First-principles data

According to r2SCAN meta-GGA, Ag4La2Ca3 in P-3m1 has a states at the Fermi level per eV per atom of its element (Ca 3d) of 0.49, a states at the Fermi level per eV per atom of its element (La 5d) of 1.39, a states at the Fermi level per eV per atom of its element (La 4f) of 0.11 and a states at the Fermi level per eV per atom of its element (Ag 4d) of 0.045. At the r2SCAN+rVV10 level, In2TeSe in P-6m2 shows an elastic constant (C11) of 62.9 GPa, an elastic constant (C12) of 21.3 GPa, an elastic constant (C13) of 11.8 GPa, an elastic constant (C33) of 30.2 GPa and an elastic constant (C44) of 9.8 GPa.